[PET-MAD-S 1.6 (machine-learned potential)] LaIn3 in Pm-3m, on the lattice of CaIn3: lowest optical phonon frequency at Γ (imaginary shown as negative) = 71.85 cm^-1
[PET-OMAD-S+D3(BJ) (machine-learned potential)] ordered In0.5Ga1.5Se2Te in Cm: lowest optical phonon frequency at Γ (imaginary shown as negative) = 35.02 cm^-1
[DFT (LDA)] alpha-KrF2 in I4/mmm, at 2 GPa: lowest optical phonon frequency at Γ (imaginary shown as negative) = 180.8 cm^-1
[DFT (PBEsol)] Pb3Zn3S2Se4 in P3m1: lowest optical phonon frequency at Γ (imaginary shown as negative) = -26.17 cm^-1
[DFT (r2SCAN)] La2Lu2Ge2O in I4/mmm: lowest optical phonon frequency at Γ (imaginary shown as negative) = 69.50 cm^-1
[DFT (PBEsol)] YTiCu6 in Pmm2: lowest optical phonon frequency at Γ (imaginary shown as negative) = 107.3 cm^-1
[PET-OMAD-S (machine-learned potential)] La2TiN2Te2 in I4/mmm: lowest optical phonon frequency at Γ (imaginary shown as negative) = -49.40 cm^-1
[MACE-MPA-0 (machine-learned potential)] TiPtCo2Si4 in Pm: lowest optical phonon frequency at Γ (imaginary shown as negative) = 95.14 cm^-1